First-principles data

- clean rutile SnO2(110) surface after O → 2 Br exchange at 3.1 O sites per nm², 1.29 nm² slab cell: rev-vdW-DF2//r2SCAN+rVV10 (remark: sensitive to the slab's thickness) modification-induced vacuum level shift, measured against the potential deep inside the slab -0.03 eV